First-principles data

Formula & Case & Functional & Remark & C_Q (e²qQ/h) of ¹¹⁵In [MHz] & Asymmetry parameter η of the electric field gradient tensor \\
\hline
non-crystalline InGaZnO4 formed by cooling at 270 kelvin per picosecond & In atom (with a share of the trapped electrons; neighbours O at 2.14, 2.23, 2.24, 2.38 and 2.63 Å; nearest metal In at 2.80 Å; 5.23 Å from the defect) at an O vacancy holding one H (charge -1; as H on metal; the missing O was bonded to 2 In and 2 Ga; nearest metals Ga at 1.8 Å, Ga at 2.3 Å, In at 2.5 Å, Zn at 3.4 Å and In at 3.5 Å) & LAK on r2SCAN geometries & such values missed their lab check, which had only other elements; a learned potential made the glass; the structure isn't a minimum in HSE06; it may ionize in a larger cell; metals trap two of the electrons, and in HSE06 such forms are almost never as stable as charge +1; includes a lasting rearrangement of the glass & -317 & 0.73 \\